Calculated properties

orthorhombic Mg₄SbAsN (#63) by HSE06 (remark: doubtful: it includes the strain energy of another functional's geometry) → mixing enthalpy with respect to I4/mmm Mg₄Sb₂N and I4/mmm Mg₄As₂N 18.39 meV per atom